First-principles data

Zn₂HgSrF₈ [I4̄] by DFT (r2SCAN) => EFG Vzz (Hg) -1.38 ×10²¹ V/m², quadrupole asymmetry parameter for mercury 0.00
Sn₂Ba₃ [P4₃2₁2] by HSE06 + spin-orbit coupling => a-axis Seebeck coefficient αa (undoped, T = 300 K) -458 uV/K, thermoelectric power of the undoped crystal parallel to the c axis at 300 K -284 uV/K, thermoelectric power of the undoped crystal parallel to the c axis at 600 K -231 uV/K, thermoelectric power of the undoped crystal parallel to the c axis at 900 K -171 uV/K
Ge₃As₂Te₆ [R3m] by r²SCAN + spin-orbit coupling (remark: The undoped crystal's own electrons and holes change the coefficient by 10 μV/K or more up to 10²⁰ per cm³ at 300 K, up to 10²⁰ at 600 K and up to 10²⁰ at 900 K, and the second set's often at heavier doping and lower temperature too. Those values hang on the overlap, and on giving electrons and holes the same relaxation time. r2SCAN can close a real gap. HSE06 gives these bands no gap) => intrinsic Seebeck coefficient at 300 K with DOS scattering 19 uV/K
Pd₁₂CoFe₃ [P4/mmm] by DFT (r2SCAN) => average Bader charge of Fe 0.85 e, average Bader charge of Co 0.55 e, average Bader charge of Pd -0.26 e
MoZnMg₂N₄ [I4̄2m] by DFT (r2SCAN) => m_pol (holes) 1.7 m_e
GaAuZr₂ [P4/mmm] by DFT (r2SCAN) => EFG Vzz (Au) -13.7 ×10²¹ V/m², quadrupole asymmetry parameter for gold 0.00
Sr₃GeO₅ [P4/ncc], aluminum incorporated on the germanium sublattice, in the growth limit that most favours this defect by r²SCAN with HSE06 band edges (remark: further charges may be stable) => formation energy (EF = Eg/2) -0.76 eV
In₅CuPtLa [Imm2] by DFT (r2SCAN) => EFG Vzz (Pt) 2.60 ×10²¹ V/m², quadrupole asymmetry parameter for platinum 0.82